DFT results

## NbGe2 in P6222, r2SCAN structure
r²SCAN + Boltzmann transport with a constant mean free path results
remark: this method missed its lab check
apparent charge-carrier density from the modulus of the mean Hall constant at 295 K: 2.39 ×10²² cm⁻³
ratio of Hall mobility to mean free path (in nm) at 295 K: 1.47 cm² V⁻¹ s⁻¹